First-principles data

Formula; Symmetry; System; lab value; Method; Result
Pb3SrTa2O9; P-3m1; on the lattice of Ba3SrTa2O9; -; hybrid DFT (HSE06); calculated Eg (direct) 3.794 eV
C8H12S4; P-1; at 0.5 GPa; -; HSE06+D3; calculated Eg (direct) 2.714 eV
6H-silicon carbide; -; +0.75% [1-100]/[11-20] shear strain; unstrained SiC (6H, P63mc): hole mass 1 m_e; HLE17; "harmonic mean of the directional hole effective masses 0.625 m₀; median optical excitation energy 8.157 eV"
LaRuCoSi2; I-4m2; -; -; TPSS; near-Fermi-level density of states (DOS, window half-width ≈ 0.2 eV) 0.531 states/eV per atom
LaY2RhPd2In3; Amm2; -; -; DFT (r2SCAN); cell volume per atom 22.4 Å³/atom
LiLuTe2; R-3m; -; -; DFT-PBEsol; cell volume per atom 26.6 Å³/atom
MnPd11; Immm; FM ordering; -; DFT-PBEsol; total magnetic moment per atom 0.42 μB per atom
KAgF3 (potassium trifluoroargentate(II)); Pm-3m; -; -; DFT-PBEsol; enthalpy of formation -1.86 eV per atom
WNb6; I4/mmm; -; -; mBEEF; calculated VBM–CBM gap 0.00 eV
C7H6Cl4N2O2; Cc; at 4 GPa; -; HSE06+D3; "cell parameter a 5.247 Å; unit-cell edge length b 16.37 Å; unit-cell parameter c 10.87 Å; ρ_calc 2.077 g/cm^3; mean NN distance 1.262 Å; shortest bond length from C to its first coordination sphere 1.078 Å"
ZrTiSe2Te2; P3m1; at 4.5 GPa; -; r2SCAN+D3(BJ); cell volume per atom 23.7 Å³/atom
Pd2Se3; R-3; keeping the Pd2Te3 lattice; -; MS-PBEl; near-Fermi-level density of states (DOS, window half-width ≈ 0.2 eV) 0.485 states/eV per atom